Calculations on Ru on Ge's site in α-GeSe (space group Pnma) with HSE (remark: a further charge may be stable) yield an upper limit of the stable charge-state range of 0.00 e.
Calculations on the reaction [C6H5S]* + HfCl4 → Cl* + [C6H5S]HfCl3 at a full inhibitor layer of benzenethiol (bound by PhSH → C6H5S* + ½ H2; 5.4 per nm²), less one molecule per cell, on bare Cu(111) slab (1.48 nm² periodic slab, gas held at 10 Pa) with transition-state theory on r²SCAN+rVV10 (remark: not checked against measurements; from a constrained structure, not a true saddle; the products lie above the transition state; the top may be a constrained point on the way into the layer; with estimated vibrations) yield a log10 of the net rate per site in s⁻¹ at 150 °C, ignoring competing reactions of -6.2, a log10 of the net rate per site in s⁻¹ at 250 °C, ignoring competing reactions of -5.0 and a log10 of the net rate per site in s⁻¹ at 350 °C, ignoring competing reactions of -4.1.
Calculations on the gas-phase protolysis Rh(CH2CHCH2)(CO)2 + HI → RhI(CO)2 + CH3CHCH2 with ωB97M-V//ωB97X-D3(BJ) (remark: this method missed its lab check on activation energies) yield an enthalpy of the singlet transition state for step 1 of 2 relative to the separated reactants at 298 K of 15.6 kJ/mol.
Calculations on C on O's site next to C on Si's site in alpha-quartz SiO2 (space group P3221) (charge 0, C1 symmetry) with RPBE at r²SCAN's lattice yield a C-C bond distance at the defect site of 1.375 Å and a d_avg(C–O) for the defect C nearest to O (2 O neighbors) of 1.343 Å.
Calculations on the gas-phase reaction Si(nPr)Cl3 + NH3 → SiCl3(NH2) + C3H8 with ωB97M-V//PBE0-D3(BJ) (remark: not checked against measurements; the barrier from the reactants' complex may be much higher) yield an enthalpy of activation, ΔH‡, at T = 298 K for a single step, with separated reactants as the zero of enthalpy of 207.8 kJ/mol, an activation Gibbs energy ΔG‡ at 298 K and 1 bar for a single step, with separated reactants as the zero of energy of 254 kJ/mol, an activation Gibbs energy ΔG‡ at 500 K and 1 bar for a single step, with separated reactants as the zero of energy of 285 kJ/mol and an activation Gibbs energy ΔG‡ at 700 K and 1 bar for a single step, with separated reactants as the zero of energy of 315 kJ/mol.
Calculations on the S_Si–In_Si complex in silicon (charge state +1) with r²SCAN (remark: such values missed their lab check; one k-point can split like atoms by about 0.3 eV; the frozen core may make Si's shifts 10 to 20% too large) yield a ΔE_B(Si 2p) relative to the perfect crystal (initial state, mean of 3 atoms 3.0 Å from the defect centre) of 1.31 eV, a ΔE_B(Si 2p) relative to the perfect crystal (initial state, mean of 3 atoms 3.2 Å from the defect centre) of -0.15 eV, a ΔE_B(Si 2p) relative to the perfect crystal (initial state, mean of 5 atoms 4.0 Å from the defect centre) of 0.42 eV, a silicon 2p initial-state chemical shift in binding energy, referenced to the perfect lattice and averaged over the 3 atoms in the lower-valued of 2 distinct sets lying 4.9 Å from the centre of the defect of 0.15 eV and an initial-state ΔE_B(Si 2p) w.r.t. perfect crystal (avg. of 3 atoms at r = 4.9 Å from defect center, higher-valued of 2 site types at this r) of 0.38 eV.
With r²SCAN+rVV10, we obtain for TMIn adsorbed on the clean Rh(111) surface (coverage 1.01 per nm², reacted: split into InCH3 (on Rh) and 2 × CH3 (on Rh), 2 In-C bonds opened) a total Bader charge on the initial adsorbate atoms of 0.03 e and a work function shift upon adsorption of -1.07 eV.
Calculations on the reaction SiCl2F2* → SiCl2F* + F* on Si-terminated TaSi2(10-12) with harmonic transition-state theory on RPBE//rev-vdW-DF2 (remark: the saddle is mainly another motion than the bond's breaking) yield a log10 of the backward rate constant in site⁻¹ s⁻¹ at 300 °C and unit coverages of 3.0 and a reactive sticking coefficient at 300 °C (log10) of -13.8.
Calculations on free-standing monolayer WSSe (Janus 2H) with r²SCAN+rVV10 yield a calculated band gap, E_g of 1.85 eV.
Calculations on gaseous Si(CH3)3(NHSi(CH3)3) with ωB97X-D3(BJ) yield a magnitude of the dipole moment of 0.46 D.
With GGA-PBEsol, we obtain for Cl occupying Si sites at the coincidence-lattice interface of tetragonal MoSi₂(110) against Ti-terminated TiN(111) (one solute atom per 0.71 nm², with TiN strained 0.9% and 0.6% to fit a 4:9 surface-cell match at 0.1° rotation) (remark: the same calculation in r2SCAN missed its lab check; an idealized interface, with no sites tried inside the TiN; the conductor would break within itself first) a free-surface minus interface segregation energy per solute atom (Rice-Wang, negative = embrittling), with the solute on the MoSi₂ fracture surface of -2.69 eV.
With DD-r²SCAN, we obtain for the B_Be defect in wurtzite beryllium oxide (minimum-energy configuration at every charge state) (remark: not checked against measurements) a lowest of the three principal elastic dipole components, charge -1, Fermi level pinned to the VBM (positive = lattice dilation) of 1.4 eV, a middle principal elastic dipole moment at charge -1, Fermi level at VBM (sign convention: positive expands the crystal) of 4.8 eV and a maximum eigenvalue of the elastic dipole tensor P_ij for q = -1 and E_F = E_VBM (positive = expansive) of 17.6 eV.